1. hydroxylated rutile SnO2(110), with 4.7 terminal OH and 4.7 bridging OH per nm², ordered monolayer of the aminosilane C16H37NSi (O-H* + R-SiMe2(NMe2) → O-SiMe2R* + HNMe2, R = dodecyl): rev-vdW-DF2 (remark: not checked against measurements; sensitive to the slab's thickness; a small difference, which magnifies errors) reaction energy per added molecule (on going from 2.33 to 3.11 per nm², negative if favourable) 0.1 eV
2. Nb(CH₃)₃Cl₂* → Nb(CH₂)(CH₃)₂Cl₂* + H* on Si-terminated NbSi₂(101̄2) with 13.7 Si/nm² preadsorbed, surface cell area 1.53 nm²: harmonic transition-state theory on optB88-vdW//rev-vdW-DF2 (remark: the same calculation in rev-vdW-DF2 missed its lab check on clean surfaces' barriers; the layer has a lower arrangement that the search missed; may be too fast, as any rise to the separated fragments isn't counted) log10 of the reaction probability per collision from the gas (300 °C) -6.1
3. CCC on Al-terminated D0₂₃-ZrAl₃(110): optB88-vdW//rev-vdW-DF2 (remark: the same calculation in rev-vdW-DF2 missed its lab check) formation energy (against CH4(g) and H2(g)) 4.13 eV
4. O vacancy near the interface of HfO2/SiO2 on Si(001) (model 2), second SiO₂/HfO₂ interface (3), 1.0 Å into the amorphous SiO₂, at a site bonded to 2 Si: HSE (remark: one site in one model; a metastable level; not converged with the cell's size; this method missed its lab check; includes rebonding) mass-weighted displacement ΔQ between the charge states (+2/+1) 26.2 amu^½ Å
5. polar orthorhombic (Pca21) Hf0.5Zr0.5O2 with uncompensated vacancies on 1.56% of the O sites, (111) film at 0% biaxial strain, one quasi-random Hf16Zr16O63 cell, uniform polarization reversal with oxygen crossing the cation planes, through Pbcm: HSE06 on r2SCAN+rVV10 geometries (remark: not checked against measurements) switching barrier 175.5 meV per formula unit
6. amorphous oxide with a metal composition of In:Ga:Zn = 1:2:1, O vacancy with one H 3.7 Å away (charge 0; as H on metal; the missing O was bonded to 1 In and 2 Ga; the metals nearest to the vacant site are In at 1.7 Å, Ga at 1.8 Å, In at 2.7 Å, Ga at 2.8 Å and Ga at 3.2 Å): HSE06 on r2SCAN geometries (remark: not checked against measurements; a learned potential made the glass; it may ionize in a larger cell; this form is never the stable one in HSE06) standard deviation of the whole ESR pattern from In, Ga and H hyperfine splittings 249.4 mT, standard deviation of the whole ESR pattern from In, Ga and H hyperfine splittings (without the nucleus that adds most) 42.2 mT, participation ratio of the spin (as a share of a cell of about 170 atoms) 0.050
7. a 2-atom Zn cluster on Ir(111), lowest heaped or upright form: r2SCAN+rVV10 shortest Zn-Zn distance within the cluster 2.43 Å, shortest distance to a surface Ir atom 2.52 Å, net Bader charge on the cluster 0.59 e, net Hirshfeld spin moment on the cluster 0.0 μB, adhesion energy against the free cluster frozen in this shape (positive if bound) 2.96 eV
8. diplatinum silicide (Pt₂Si) (I4/mmm), freestanding 0.77-nm-diameter nanowire oriented along the [100] direction, Pt₈Si₄ per period, 12 atoms in total: r²SCAN density of states at the Fermi level 0.798 states/(eV atom)
9. zinc-blende ZnS(110), with one H2S for each top Zn, a third of them split into SH and H, recoil ejection of Zn(SH) from the surface, single trajectory, recoil energy 10.83 eV, whole Zn(SH) group kicked along the outward surface normal, 3 Zn–S bonds to the surface, group's Zn atom 2.71 Å below the topmost atom, 1.22 nm² cell, 0 K: r2SCAN molecular dynamics kinetic energy of the Zn(SH) along the normal (at 275.52 fs) 0.49 eV
10. zinc-blende InP (F-43m), Mg on In's site next to O on P's site, in its lowest form at each charge: DD-r2SCAN relaxation volume (charge 0) -26.5 Å³, slope of the formation energy with tensile biaxial strain in the (001) plane (charge 0) 107 meV/%, slope of the formation energy with tensile strain under uniaxial stress along [110] (charge 0, minimum over orientations) 52 meV/%, slope of the formation energy with tensile strain under uniaxial stress along [110] (charge 0, maximum over orientations) 54 meV/%
11. α-Ga₂O₃:Nb (R-3c) with Nb_Ga on 3.12% of Ga sites, 1.3×10²¹ cm⁻³, neutral dopants arranged periodically, fixed undoped r2SCAN cell, without spin-orbit interaction: HSE06 on r2SCAN geometries (remark: this method missed its lab check; other states lie between the host-like edges) calculated change in the band gap on doping (between the host-like band edges) 0.139 eV
12. Zn4SeS3 (P-43m), Mn on Zn's site, an ordered alloy: DD-RSH-CAM distance from the Mn atom to its nearest neighbour, S (charge 0) 2.42 Å, displacement of the Mn atom from the lattice site (charge 0) 0.03 Å
13. cubic yttrium oxide, Zn_Y center, Y site with O coordination number 6 and average bond distance 2.28 Å, supercell moment 2 μB for charge +1, 1 μB for charge 0: DD-r2SCAN (remark: the same atoms are lower as another defect; such values missed their lab check) emission width at 0 K (electron capture at charge +1) 0.55 eV
14. (101) surface of α-cristobalite SiO₂ with 4.9 Q³ silanols/nm², band of the antisymmetric deformation of CH3 bonded to C (8 modes per cell) at the reacting site after the step O-SiMe3* + [AlMe2(OiPr)]2 → O-Al2Me3(OiPr)2* + SiMe4 (earlier: SiMe3(NMe2) binds at O-H and loses NMe2 as HNMe2), cell area 1.6 nm²: rev-vdW-DF2 (remark: not checked against measurements; the product may have lower forms) infrared intensity (per cell, field normal to the surface) 11 km/mol
15. zinc-blende boron nitride, nearest-neighbor Sc_B–V_B pair, minimum-energy geometry along the jump path: r²SCAN (remark: not checked against measurements) relaxation volume (charge -3, Fermi level at the valence band top) 16.1 Å³, relaxation volume (charge -3, Fermi level at the conduction band bottom) 14.5 Å³
16. zinc-blende ZnSe (F-43m), B on Se's site, charge -1, 2 unpaired electrons, no free-carrier scattering, 1e20 defects/cm³: PBEsol (partly with r2SCAN force constants) + T-matrix and Boltzmann transport (remark: the same calculation in r2SCAN missed its lab check on dopants that give free carriers; leaves out scattering by the defect's spin or reorientation; from a small supercell, whose images affect the defect strongly) lattice thermal conductivity at 300 K (with only the defect's mass change) 16.6 W/(m K)
17. non-crystalline Ga-Zn oxide of metal composition Ga:Zn = 1:2, O atom (neighbours Zn at 1.94 Å (which has 3 O), Ga at 1.95 Å (4 O), Zn at 2.02 Å (4 O), Zn at 2.14 Å (5 O); 3.47 Å from the defect) at an O vacancy (charge +2; the missing O was bonded to 1 Ga and 3 Zn; nearest metals Zn at 2.3 Å, Zn at 2.4 Å, Zn at 2.7 Å, Ga at 3.0 Å and Ga at 3.5 Å), convolved with a 1 eV broadening function, energies calibrated on the observed peak of ZnO: r2SCAN with half a core hole (remark: not checked against measurements; a learned potential made the glass) peak cross-section of the O K-edge absorption (1st of 4 peaks) 0.93 Mb, peak cross-section of the O K-edge absorption (2nd of 4 peaks) 1.25 Mb, peak cross-section of the O K-edge absorption (3rd of 4 peaks) 1.17 Mb, peak cross-section of the O K-edge absorption (4th of 4 peaks) 0.54 Mb
18. hexagonal germanium dioxide, Al_Ge center, M_tot = 1 μ_B at q = 0, M_tot = 0 μ_B at q = -1: r²SCAN (remark: such values missed their lab check) effective phonon energy (charge 0, along the 0/-1 configuration coordinate) 25 meV, relaxation energy (charge -1, from the geometry of charge 0) 0.68 eV, Huang Rhys factor (charge -1, from the geometry of charge 0) 16, effective phonon energy (charge -1, along the 0/-1 configuration coordinate) 32 meV, emission width at 0 K (electron capture at charge 0) 0.47 eV
19. amorphous In-Ga oxide (In:Ga = 1:2), O atom (neighbours Ga at 1.82 Å (which has 4 O), In at 2.21 Å (7 O), In at 2.22 Å (5 O); 2.97 Å from the defect) at an O vacancy (charge 0; the missing O was bonded to 1 In and 2 Ga; nearest metals In at 1.7 Å, Ga at 1.8 Å, Ga at 2.8 Å, Ga at 3.1 Å and In at 3.3 Å): LAK ΔSCF on r2SCAN geometries (remark: not checked against measurements; a learned potential made the glass; includes a lasting rearrangement of the glass) core-level O 1s binding-energy shift (relative to its element's mean in the defect-free film) -0.84 eV
20. bare (110) facet of In₀.₅Ga₀.₅As, etch step *InF2 + HF(g) → *InF2-F + H (on 1 As), where F is shared with Ga (HF splitting its H-F bond; once the site has reacted with 2 HF), 1.46 nm² surface cell: HSE06-D3(BJ)//r2SCAN+rVV10 (remark: not checked against measurements; the alloy is an ordered stand-in) reaction energy (from the separated reactants to the product) -0.55 eV
21. CdTe (F-43m) with Cl on 3.12% of the Te sites (4.5×10²⁰ cm⁻³), periodic array of neutral dopants, at the undoped r2SCAN+rVV10 lattice, no spin-orbit coupling: LAK on r2SCAN geometries (remark: the same calculation in HSE06 missed its lab check; the Fermi level is uncertain; the sampled k-points may miss some valleys) Fermi level above the valence band edge 2.212 eV, rise of the absorption edge 0.914 eV
22. Mg:HfO₂ in the antipolar Pbca phase, 6.25 cation% Mg, with compensating V_O on 3.12% of O sites, in-plane cell vectors of the polar phase's (111) plane scaled by -2% biaxial strain, own orientation of lowest energy, one special quasi-random Hf₃₀Mg₂O₆₂ cell: LDA (remark: not checked against measurements) energy relative to the polar Pca21 film -25.3 meV per formula unit
23. O interstitial near the polar-face interfaces of SiO₂ on 4H-SiC, model 3, 5.6 Å deep on the 4H-SiC side of interface 1, Si-face 4H-SiC(0001)/SiO₂, 1 C + 2 Si bonds at q = +2, 4 Si bonds at q = -2: HSE (remark: one site in one model; one charge is only metastable; its depth differs with its charge; this method missed its lab check) vertical level above valence band of 4H-SiC (charge +2 to +1) 0.22 eV, relaxation energy after the vertical transition (charge +2 to +1) 0.47 eV, mass-weighted displacement ΔQ between the charge states (+2/+1) 0.9 amu^½ Å
24. amorphous oxide with a metal composition of In:Ga:Zn = 3:1:1, In atom (with a share of the trapped electrons; neighbours O at 2.15, 2.17, 2.20, 2.21 and 2.39 Å; nearest metal In at 2.87 Å; 6.51 Å from the defect) at interstitial H (charge -1; as a hydroxyl; nearest metals Ga at 2.4 Å, Ga at 2.4 Å, In at 3.0 Å, In at 3.0 Å and Zn at 3.3 Å): HSE06 ΔSCF on r2SCAN geometries (remark: not checked against measurements; a learned potential made the glass; metals trap two of the electrons, and in HSE06 such forms are almost never as stable as charge +1; includes a lasting rearrangement of the glass; without the cell's charged background, about 0.2 eV higher per unit of positive charge) core-level In 3d binding-energy shift (relative to its element's mean in the defect-free film) -0.37 eV